DFT results

| Crystal | Space group | System | Functional | Remark | Result |
|---|---|---|---|---|---|
| MgSn₂O₃ | Pnma | conduction electrons | HSE06 + SOC | - | S at carrier concentration 1e+18 cm⁻³ and T = 600 K -542 μV/K; S at carrier concentration 1e+19 cm⁻³ and T = 600 K -346 μV/K; S at carrier concentration 1e+20 cm⁻³ and T = 600 K -174 μV/K; S at carrier concentration 1e+21 cm⁻³ and T = 600 K -81 μV/K |
| PrRhC₂ | Amm2 | conduction electrons | r2SCAN + SOC | The undoped crystal's own electrons and holes change the coefficient by 10 μV/K or more up to 10²¹ per cm³ at 300 K, up to 10²¹ at 600 K and up to 10²¹ at 900 K, and the second set's often at heavier doping and lower temperature too. Those values hang on the overlap, and on giving electrons and holes the same relaxation time. r2SCAN can close a real gap | S at carrier concentration 1e+18 cm⁻³ and T = 600 K -14 μV/K; S at carrier concentration 1e+19 cm⁻³ and T = 600 K -14 μV/K; S at carrier concentration 1e+20 cm⁻³ and T = 600 K -14 μV/K; S at carrier concentration 1e+21 cm⁻³ and T = 600 K -16 μV/K |
| LaGaOSe₂ | Pca2₁ | hole carriers | r2SCAN + SOC | - | S at carrier concentration 1e+18 cm⁻³ and T = 600 K 557 μV/K; S at carrier concentration 1e+19 cm⁻³ and T = 600 K 361 μV/K; S at carrier concentration 1e+20 cm⁻³ and T = 600 K 187 μV/K; S at carrier concentration 1e+21 cm⁻³ and T = 600 K 88 μV/K |
| NaBa4Bi3O12 | Im-3m | electrons | HSE06 + SOC | - | S at carrier concentration 1e+18 cm⁻³ and T = 600 K -444 μV/K; S at carrier concentration 1e+19 cm⁻³ and T = 600 K -250 μV/K; S at carrier concentration 1e+20 cm⁻³ and T = 600 K -92 μV/K |
| SrAl₄O₇ | Pmn2₁ | conduction electrons | r2SCAN + SOC | - | S at carrier concentration 1e+18 cm⁻³ and T = 600 K -476 μV/K; S at carrier concentration 1e+19 cm⁻³ and T = 600 K -281 μV/K; S at carrier concentration 1e+20 cm⁻³ and T = 600 K -112 μV/K |
| CaC₂O₄ | Pmna | conduction electrons | r2SCAN + SOC | - | S at carrier concentration 1e+18 cm⁻³ and T = 600 K -779 μV/K; S at carrier concentration 1e+19 cm⁻³ and T = 600 K -580 μV/K; S at carrier concentration 1e+20 cm⁻³ and T = 600 K -382 μV/K; S at carrier concentration 1e+21 cm⁻³ and T = 600 K -180 μV/K |
| La₅O₂NS₄ | C2/m | hole carriers | HSE06 + SOC | - | S at carrier concentration 1e+18 cm⁻³ and T = 600 K 644 μV/K; S at carrier concentration 1e+19 cm⁻³ and T = 600 K 446 μV/K; S at carrier concentration 1e+20 cm⁻³ and T = 600 K 244 μV/K; S at carrier concentration 1e+21 cm⁻³ and T = 600 K 18 μV/K |
| CaSn₄Te₅ | I4/mmm | conduction electrons | HSE06 + SOC | - | S at carrier concentration 1e+18 cm⁻³ and T = 600 K -164 μV/K; S at carrier concentration 1e+19 cm⁻³ and T = 600 K -277 μV/K; S at carrier concentration 1e+20 cm⁻³ and T = 600 K -150 μV/K; S at carrier concentration 1e+21 cm⁻³ and T = 600 K -84 μV/K |
| YScO₂S | P4mm | hole carriers | HSE06 + SOC | - | S at carrier concentration 1e+18 cm⁻³ and T = 600 K 783 μV/K; S at carrier concentration 1e+19 cm⁻³ and T = 600 K 584 μV/K; S at carrier concentration 1e+20 cm⁻³ and T = 600 K 388 μV/K; S at carrier concentration 1e+21 cm⁻³ and T = 600 K 200 μV/K |
| Sr₃B₆O₁₁F₂ | P2₁ | conduction electrons | HSE06 + SOC | - | S at carrier concentration 1e+18 cm⁻³ and T = 600 K -517 μV/K; S at carrier concentration 1e+19 cm⁻³ and T = 600 K -321 μV/K; S at carrier concentration 1e+20 cm⁻³ and T = 600 K -142 μV/K |
| YAuTe₂ | Amm2 | conduction electrons | HSE06 + SOC | - | S at carrier concentration 1e+18 cm⁻³ and T = 600 K -2 μV/K; S at carrier concentration 1e+19 cm⁻³ and T = 600 K -2 μV/K; S at carrier concentration 1e+20 cm⁻³ and T = 600 K -2 μV/K; S at carrier concentration 1e+21 cm⁻³ and T = 600 K 0 μV/K |
| CdZnSe₂ | R3m | conduction electrons | HSE06 + SOC | - | S at carrier concentration 1e+18 cm⁻³ and T = 600 K -319 μV/K; S at carrier concentration 1e+19 cm⁻³ and T = 600 K -142 μV/K; S at carrier concentration 1e+20 cm⁻³ and T = 600 K -43 μV/K |